Within HSE06, a technetium-for-titanium substitution in rutile TiO2 [P42/mnm] (net spin 3 μB at charge -2 and 4 μB at charge -3) (remark: the carrier moves to other atoms on the way, and a lower barrier may exist; depends on the cell's size; such barriers missed their lab check, and real ones can be far lower) is found to have a classical capture barrier from the configuration-coordinate curves (electron capture at charge -2) of 0.02 eV.
Within HISS, a nitrogen-for-oxygen substitution in cubic Y2O3 [Ia-3] (net spin 1 μB at charge +2 and 0 μB at charge +1) (remark: one charge is never the lowest (negative U); the spin is unsure; the host also self-traps holes; such barriers missed their lab check, and real ones can be far lower) is found to have a classical capture barrier from the configuration-coordinate curves (hole capture at charge +1) of 0.29 eV and a Marcus capture barrier (hole capture at charge +1) of 0.30 eV.
An aluminum interstitial in AlN (net spin 0 μB at charge +3 and 1 μB at charge +2, in a metastable form at charge +2) was studied in r2SCAN (remark: one charge is never the lowest (negative U); one vibration describes it poorly; from an extrapolated curve; such barriers missed their lab check, and real ones can be far lower), where its classical capture barrier from the configuration-coordinate curves (electron capture at charge +3) equals 0.06 eV, its Marcus capture barrier (electron capture at charge +3) equals 0.01 eV and its Marcus capture barrier (hole capture at charge +2) equals 0.41 eV.
The complex formed by a carbon interstitial and a substitutional gold impurity in Si (net spin 1 μB at charge 0 and 0 μB at charge -1) was studied in HISS (remark: the spin is unsure; the same atoms are lower as another defect; may be a broken-symmetry spin state; from an extrapolated curve; such barriers missed their lab check, and real ones can be far lower), where its classical capture barrier from the configuration-coordinate curves (electron capture at charge 0) equals 0.74 eV.
Within HSE06, the complex formed by a lutetium-for-hafnium substitution and a lutetium-for-hafnium substitution in monoclinic HfO2 (net spin 0 μB at charge 0 and 1 μB at charge -1, in a metastable form at charge -1) (remark: one charge is never the lowest (negative U); the carrier changes its orbital on the way; one vibration describes it poorly; the host also self-traps holes; from an extrapolated curve; such barriers missed their lab check, and real ones can be far lower) is found to have a classical capture barrier from the configuration-coordinate curves (hole capture at charge -1) of 0.83 eV and a Marcus capture barrier (hole capture at charge -1) of 0.26 eV.
N on O's site next to a vacancy of O in β-Ga2O3 [C2/m] (on the O site with 3 Ga neighbours at a mean 1.91 Å and the O site with 4 Ga neighbours at a mean 2.01 Å, net spin 1 μB at charge 0 and 0 μB at charge -1, in a metastable form at charge -1) was studied in HISS (remark: one charge is never the lowest (negative U); the host also self-traps holes; from an extrapolated curve; such barriers missed their lab check, and real ones can be far lower), where its classical capture barrier from the configuration-coordinate curves (hole capture at charge -1) equals 1.68 eV.
Within DD-r2SCAN, the complex formed by the carbon vacancy and a nitrogen-for-carbon substitution in 4H-SiC (on the hexagonal site of C and the quasi-cubic site of C, net spin 1 μB at charge 0 and 0 μB at charge -1) (remark: such barriers missed their lab check, and real ones can be far lower) is found to have a classical capture barrier from the configuration-coordinate curves (electron capture at charge 0) of 0.24 eV, a Marcus capture barrier (electron capture at charge 0) of 0.24 eV and a Marcus capture barrier (hole capture at charge -1) of 1.44 eV.
Si on Hf's site next to a vacancy of O in HfZrO4 [Pc] (on the O site with 2 Hf + 1 Zr neighbours at a mean 2.11 Å, net spin 1 μB at charge +1 and 0 μB at charge 0, in a metastable form at charge +1) was studied in HSE06 (remark: it has rearranged away from the named sites; one charge is never the lowest (negative U); such barriers missed their lab check, and real ones can be far lower), where its classical capture barrier from the configuration-coordinate curves (electron capture at charge +1) equals 0.39 eV and its Marcus capture barrier (electron capture at charge +1) equals 0.35 eV.
Within DD-r2SCAN, a copper-for-tin substitution in rutile SnO2 [P42/mnm] (net spin 3 μB at charge 0 and 2 μB at charge -1) (remark: the spin is unsure; the carrier changes its orbital on the way; such barriers missed their lab check, and real ones can be far lower) is found to have a classical capture barrier from the configuration-coordinate curves (electron capture at charge 0) of 0.41 eV, a Marcus capture barrier (electron capture at charge 0) of 0.42 eV and a Marcus capture barrier (hole capture at charge -1) of 0.02 eV.
Within HISS, the complex formed by a phosphorus-for-silicon substitution and a germanium-for-silicon substitution in beta-Si3N4 (net spin 1 μB at charge -2 and 0 μB at charge -3) (remark: it has rearranged away from the named sites; one charge is never the lowest (negative U); the pair isn't bound at some charges; such barriers missed their lab check, and real ones can be far lower) is found to have a classical capture barrier from the configuration-coordinate curves (electron capture at charge -2) of 0.00 eV and a Marcus capture barrier (electron capture at charge -2) of 0.00 eV.
Within HSE06, a silicon-for-aluminum substitution in α-Al2O3 [R-3c] (net spin 1 μB at charge 0 and 0 μB at charge -1, in a metastable form at charge 0) (remark: it has rearranged away from the named sites; one charge is never the lowest (negative U); such barriers missed their lab check, and real ones can be far lower) is found to have a classical capture barrier from the configuration-coordinate curves (electron capture at charge 0) of 0.03 eV, a Marcus capture barrier (electron capture at charge 0) of 0.02 eV and a Marcus capture barrier (hole capture at charge -1) of 1.76 eV.
Within r2SCAN, the complex formed by a substitutional phosphorus impurity and a substitutional bismuth impurity in Ge (net spin 0 μB at charge +2 and 1 μB at charge +1) (remark: one charge is never the lowest (negative U); the pair isn't bound at some charges; such barriers missed their lab check, and real ones can be far lower) is found to have a classical capture barrier from the configuration-coordinate curves (hole capture at charge +1) of 0.00 eV.